With transition-state theory on r2SCAN+rVV10, we obtain for the etch step (*O)SiF2(CH3) + HF(g) + H2O(g) → *OH + H2O(g) + SiF3(CH3)(g) (HF breaking the last Si-O back bond, with H2O as the proton's relay) on OH-terminated SiO2(101) (α-cristobalite, single silanols, 4.9 OH nm⁻²) (cell area 1.63 nm²) (remark: this method missed its lab check on barriers; the products lie above the transition state) a log10 of the forward rate constant (s⁻¹) at 25 °C, starting from the adsorbed reactant of -2.7, a log10 of the forward rate constant (s⁻¹) at 250 °C, starting from the adsorbed reactant of 3.7 and a log10 of the forward rate constant (s⁻¹) at 600 °C, starting from the adsorbed reactant of 7.1.
Calculations on the etch step (*N)2(*NH)SiCl + HF(g) → (*N)2(*NH)SiF + HCl(g) (HF replacing Cl) on β-Si3N4(0001) surface with 6.0 NH2 groups and 6.0 NH groups per nm² (cell area 1.50 nm²) with transition-state theory on r2SCAN+rVV10 (remark: this method missed its lab check on barriers) yield a log10 of the forward rate constant (s⁻¹) at 25 °C, starting from the adsorbed reactant of -16.1, a log10 of the forward rate constant (s⁻¹) at 250 °C, starting from the adsorbed reactant of -3.4 and a log10 of the forward rate constant (s⁻¹) at 600 °C, starting from the adsorbed reactant of 3.4.
With transition-state theory on RPBE//r2SCAN+rVV10, we obtain for the etch step (*Ge)GeH2F → *GeH + GeHF(g) (GeHF leaving) on H-Ge(111) surface with each top Ge atom singly terminated (cell area 1.25 nm²) (remark: r2SCAN+rVV10 missed its lab check on barriers) a common logarithm of the barrier-crossing rate coefficient in s⁻¹ at 25 °C of -11.9, a common logarithm of the barrier-crossing rate coefficient in s⁻¹ at 250 °C of -1.2 and a common logarithm of the barrier-crossing rate coefficient in s⁻¹ at 600 °C of 4.5.
With transition-state theory on HSE06-D3(BJ)//r2SCAN+rVV10, we obtain for the reaction O-H* + O-Si(OH)3* → (O)2Si(OH)2* + H2O (condensation; following O-H* + SiCl4 → O-SiCl3* + HCl and then O-SiCl3* + H2O → O-SiCl2(OH)* + HCl and then O-SiCl2(OH)* + H2O → O-SiCl(OH)2* + HCl and then O-SiCl(OH)2* + H2O → O-Si(OH)3* + HCl; the grafted Si is bonded to one O of the surface) on hydroxylated α-Al2O3(0001) surface bearing 15.3 bridging OH per nm² (cell area 1.37 nm²) (remark: not checked against measurements) a log₁₀[k(100 °C)/s⁻¹] for the barrier-crossing step of -4.4, a log₁₀[k(200 °C)/s⁻¹] for the barrier-crossing step of -0.7, a log₁₀[k(300 °C)/s⁻¹] for the barrier-crossing step of 1.7 and a log₁₀[k(400 °C)/s⁻¹] for the barrier-crossing step of 3.4.